Simulation summary

| compound | space group | system | functional | computed band-gap energy [eV] |
|---|---|---|---|---|
| monoclinic BaCuBiTe3 | P2_1/m | (010)-oriented surface, film thickness 8.8 Å | HSE06 hybrid DFT | 1.74 |
| monoclinic SrBiBS4 | C2/m | (110)-oriented surface, film thickness 11.2 Å | HSE06 hybrid DFT | 2.86 |
| monoclinic RhPt2Cu8 | C2/m | - | r2SCAN meta-GGA | 0.00 |
| orthorhombic ZrSnSSe3 | Pmn2_1 | atomically thin sheet, N = 2 layers | HSE06+D3(BJ) | 0.46 |
| Na4C4PN3 | Fmm2 | - | HSE06 hybrid DFT | 4.58 |
| rhombohedral Ti8Pb3SiN4 | R-3m | - | HSE06 hybrid DFT | 0.00 |
| orthorhombic MoPtNi6 | Fmmm | - | HSE06 hybrid DFT | 0.00 |
| orthorhombic RhCo5Ni2 | Pmmn | (100)-oriented surface, film thickness 4.0 Å | HSE06 hybrid DFT | 0.00 |
| PdGeS4 | P2/m | - | HSE06+D3 | 1.20 |
| orthorhombic CaSn2Bi2 | Cmcm | (001)-oriented surface, film thickness 9.2 Å | HSE06 hybrid DFT | 0.00 |
| orthorhombic SnSeTe | Pnma | (010)-oriented surface, film thickness 8.1 Å | HSE06 hybrid DFT | 0.86 |
| orthorhombic Ca2PdPt5Al4 | Cmmm | - | HSEsol | 0.00 |
| orthorhombic HfZrZn4 | Immm | (100)-oriented surface, film thickness 8.5 Å | r2SCAN meta-GGA | 0.00 |
| cubic Fe7InCN | F-43m | - | BEEF-vdW | 0.00 |
| cubic HfIrCoAl | F-43m | (110)-oriented surface, film thickness 4.3 Å | HISS | 0.00 |
| tetragonal Mg5Ag4Cu | P4/mmm | (101)-oriented surface, film thickness 12.6 Å | HSE06 hybrid DFT | 0.00 |
| monoclinic MgGe2I6 | C2/m | atomically thin sheet, N = 2 layers | MS0 | 2.57 |
| Ba2SrBi2 | P-3m1 | - | r2SCAN meta-GGA | 0.55 |
| Bi2InSbTe6 | - | (010) film, about 10 Å thick (on the ordered crystal's own axes), with Sc for the outermost Sb | HISS | 0.00 |
| orthorhombic TaNbGe | Pnma | (001)-oriented surface, film thickness 16.9 Å | r2SCAN meta-GGA | 0.00 |
| orthorhombic CaAuAl2 | Cmcm | - | HSE06 hybrid DFT | 0.00 |
| monoclinic HfTi2VSe8 | P2/m | atomically thin sheet, N = 2 layers | HSE06+D3(BJ) | 0.00 |
| monoclinic LuHOSe | P2_1/m | - | r2SCAN meta-GGA | 2.60 |
| DyAgPb | P63mc | - | HSE12s | 0.00 |
| monoclinic Mo5S6Se4 | Cm | - | HISS | 1.50 |
| tetragonal CsKRb2Ca4As4 | I4mm | - | HSE06 hybrid DFT | 2.01 |
| tetragonal CaCu4Zn4 | I4/m | (101)-oriented surface, film thickness 3.8 Å | HSE03 | 0.00 |
| Sr2Ni3 | Immm | (100) surface, 8.4 Å film | BLYP | 0.00 |
| tetragonal LaNiSiN | P4/nmm | (100)-oriented surface, film thickness 9.5 Å | DFT (PBEsol) | 0.00 |
| RhNi4Al5 | P4/mmm | (101) surface, 8.5 Å film | HSE03 | 0.00 |
| orthorhombic SrCa4Bi2O2 | Pmm2 | - | HSE06 hybrid DFT | 1.20 |
| trigonal SrAg2S2 | P-3m1 | (0001)-oriented surface, film thickness 6.9 Å | HISS+SOC | 2.47 |